DFT results

Task: estimate the r²SCAN with HSE06 band edges result for the Li_Cd defect in Ag4CdSi2S7 (space group Cc) (growth conditions most conducive to defect formation).
Answer: formation energy with Fermi level at valence band top (charge +1) 0.99 eV, formation energy with Fermi level at valence band top (charge 0) 0.58 eV and formation energy with Fermi level at valence band top (charge -1) 0.76 eV